r2SCAN meta-GGA predicts that Mo in fcc Rh: grain-boundary diffusion, Σ9 (221)[1$\bar{1}$0] symmetric tilt (remark: this method missed its lab check) has a segregation energy relative to the most stable site in bulk Rh (negative = favourable) of -0.17 eV.